When lead-site tungsten in PbZrO3 (space group Pbam) (4h site, CN = 8 (O), d_avg = 2.73 Å) is calculated with r²SCAN (remark: this charge state isn't settled), the distance from the W atom to its nearest neighbour, O (charge -2) is 2.11 Å, the displacement of the W atom from the lattice site (charge -2) is 1.44 Å, the distance from the W atom to its nearest neighbour, O (charge -4) is 2.14 Å and the displacement of the W atom from the lattice site (charge -4) is 1.47 Å.